Crystal & System & Functional & Remark & Thermochemical threshold energy at 0 K [eV] \\
\hline
gas-phase ion-pair formation e⁻ + IrCp(SMe2) → Ir(SMe2)⁺ + Cp⁻ + e⁻ & - & ωB97M-V//ωB97X-D3(BJ) & not checked against measurements; a ground state's spin is unsure & 8.34 \\
electron-impact cracking of BO(OH) gas to B(OH)⁺ + O + 2e⁻ & - & CCSD(T)//ωB97X-D3(BJ) & not checked against measurements & 17.33 \\
the gas-phase dissociative electron attachment e⁻ + SnOF2 → SnOF + F⁻ & - & PBE0-D3(BJ)//ωB97X-D3(BJ) & not checked against measurements & 0.30 \\
dissociative electron attachment to gas-phase HfO(OH) forming OH⁻ and HfO & - & ωB97M-V//ωB97X-D3(BJ) & not checked against measurements & 2.89 \\
process Hf(O)H(g) + e⁻ → HfO(g) + H⁺(g) + 2e⁻ & - & ωB97M-V//ωB97X-D3(BJ) & not checked against measurements & 15.61 \\
electron-impact ion-pair formation from gas-phase MoSF2 giving MoF2⁺ and S⁻ & - & PBE0-D3(BJ)//ωB97X-D3(BJ) & not checked against measurements & 11.29 \\
gas-phase dissociative ionization e⁻ + In(vinyl)3 → In(vinyl)2⁺ + C2H3 + 2 e⁻ & - & ωB97M-V//ωB97X-D3(BJ) & not checked against measurements & 9.06 \\
electron-impact cracking of VOF3 gas to VF3⁺ + O + 2e⁻ & - & B2GP-PLYP-D3(BJ)//ωB97X-D3(BJ) & not checked against measurements & 16.26 \\
gas-phase ion-pair formation e⁻ + Ga(iPr)2 → Ga(iPr)⁺ + iPr⁻ + e⁻ & - & PBE0-D3(BJ)//ωB97X-D3(BJ) & not checked against measurements & 8.40 \\
process SnF3I(g) + e⁻ → SnF3(g) + I⁺(g) + 2e⁻ & - & PBE0-D3(BJ)//ωB97X-D3(BJ) & not checked against measurements & 12.83 \\
process WCl(OH)(g) + e⁻ → W(OH)(g) + Cl⁺(g) + 2e⁻ & - & B2GP-PLYP-D3(BJ)//ωB97X-D3(BJ) & not checked against measurements; a ground state's spin is unsure & 17.84 \\
gas-phase DEA channel SiH3(NiPr2) + e⁻ → SiH3⁻ + NiPr2 & - & PBE0-D3(BJ)//ωB97X-D3(BJ) & not checked against measurements & 2.23 \\
electron-impact ion-pair formation from gas-phase TaO(OH)2 giving Ta(OH)2⁺ and O⁻ & - & PBE0-D3(BJ)//ωB97X-D3(BJ) & not checked against measurements; a ground state's spin is unsure & 13.30 \\
dissociative ionization of gaseous RhBr(CO)2 by electron impact to give RhBr(CO) + CO⁺ + 2 e⁻ & - & r²SCAN-D4//ωB97X-D3(BJ) & not checked against measurements & 16.07 \\
the gas-phase dissociative electron attachment e⁻ + SnH2Et2 → SnH2Et⁻ + C2H5 & - & PBE0-D3(BJ)//ωB97X-D3(BJ) & not checked against measurements & 0.94 \\
electron-impact ion-pair formation from gas-phase SiF(NH2) giving Si(NH2)⁺ and F⁻ & - & ωB97M-V//ωB97X-D3(BJ) & not checked against measurements & 9.69 \\
gas-phase dissociative electron attachment e⁻ + MoCl(PMe3) → Mo(PMe3)⁻ + Cl & - & PBE0-D3(BJ)//ωB97X-D3(BJ) & not checked against measurements & 4.97 \\
gas-phase dissociative ionization e⁻ + ZrF3(NMe2) → ZrF3 + NMe2⁺ + 2 e⁻ & - & ωB97M-V//ωB97X-D3(BJ) & not checked against measurements; a ground state's spin is unsure; the ion is taken intact, though it has a lower isomer & 12.66 \\
the gas-phase dissociative ionization e⁻ + ZrCl(OH) → ZrCl + OH⁺ + 2 e⁻ & - & ωB97M-V//ωB97X-D3(BJ) & not checked against measurements; a ground state's spin is unsure & 18.64 \\
the gas-phase dissociative ionization e⁻ + Ta(CH2Ph)Cl4 → Ta(CH2Ph)Cl3 + Cl⁺ + 2 e⁻ & - & ωB97M-V//ωB97X-D3(BJ) & not checked against measurements & 16.68 \\
MoO(OH)2⁻ formation by electron attachment to gas-phase MoO2(OH)2 with loss of a neutral oxygen atom & - & B2GP-PLYP-D3(BJ)//ωB97X-D3(BJ) & not checked against measurements & 5.55 \\
gas-phase dissociative ionization e⁻ + Mo(CO)3(PMe3) → Mo(CO)3⁺ + PMe3 + 2 e⁻ & - & PBE0-D3(BJ)//ωB97X-D3(BJ) & not checked against measurements & 9.93 \\
dissociative ionization of gaseous RuBr(CO)3 by electron impact to give RuBr(CO)2 + CO⁺ + 2 e⁻ & - & ωB97M-V//ωB97X-D3(BJ) & not checked against measurements & 15.43 \\
gas-phase dissociative ionization e⁻ + PCl2(OSiMe3) → PCl2⁺ + OSiMe3 + 2 e⁻ & - & B2GP-PLYP-D3(BJ)//ωB97X-D3(BJ) & not checked against measurements & 13.06 \\
gas-phase ion-pair process e⁻ + SiH2(NCO) → SiH2⁺ + NCO⁻ + e⁻ & - & r²SCAN-D4//ωB97X-D3(BJ) & not checked against measurements & 9.77 \\
P(OH)⁻ formation by electron attachment to gas-phase PO(OH) with loss of a neutral oxygen atom & - & CCSD(T)//ωB97X-D3(BJ) & not checked against measurements & 6.50 \\
the gas-phase dissociative ionization e⁻ + Ru(acac)(cod) → Ru(acac) + cod⁺ + 2 e⁻ & acac: acetylacetonato, cod: 1,5-cyclooctadiene & PBE0-D3(BJ)//ωB97X-D3(BJ) & not checked against measurements; a ground state's spin is unsure & 12.29 \\
gas-phase dissociative electron attachment e⁻ + PH2Me → PH2 + CH3⁻ & - & PBE0-D3(BJ)//ωB97X-D3(BJ) & not checked against measurements & 3.03 \\
gas-phase dissociative ionization e⁻ + Mo(CO)3(CNMe) → Mo(CO)3⁺ + CNMe + 2 e⁻ & CNMe: methyl isocyanide & r²SCAN-D4//ωB97X-D3(BJ) & not checked against measurements & 10.10 \\
the gas-phase dissociative ionization e⁻ + Hf(CH2SiMe3)Cl3 → HfCl3⁺ + CH2SiMe3 + 2 e⁻ & - & PBE0-D3(BJ)//ωB97X-D3(BJ) & not checked against measurements & 11.25 \\
the gas-phase dissociative electron attachment e⁻ + GeMe2(OMe)2 → GeMe(OMe)2⁻ + CH3 & - & ωB97M-V//ωB97X-D3(BJ) & not checked against measurements & 1.41 \\
Br⁻ formation via the gas-phase ion-pair process WBr + e → Br⁻ + W⁺ + e & - & B2GP-PLYP-D3(BJ)//ωB97X-D3(BJ) & not checked against measurements; includes a large, rough spin-orbit shift & 8.04 \\